Crystal & Space group & Theory & Remark & Magnetic moment [μB per atom] \\
\hline
Fe1 Mn1 Ni4 Rh2 & P4mm & r2SCAN meta-GGA & the magnetic order is undecided & 0.92 \\
B2 Ta1 V1 & Cmcm & DFT (PBEsol) & - & 0.00 \\